gas-phase reaction WOCl → WCl + O; PBE0-D3(BJ) (remark: not checked against measurements); ΔH_298K of reaction 702.7 kJ/mol; molar reaction entropy at 298 K, 1 bar 118 J/(mol K)